Computed values

1. interfacial As dangling bond (two Ga and one As back-bond) in Al₂O₃ on As-terminated GaAs(001), 1.6 Å into the GaAs from interface 2, the lower As-terminated (001) face of GaAs against Al2O3, total charge 0, reaction: As-H → H in one of that atom's back bonds: HSE (remark: one path at one site in one model; the bonds that change differ from those named; the reactants have a lower arrangement; not checked against measurements) energy of the initial state relative to the neutral passivated site alone 0.29 eV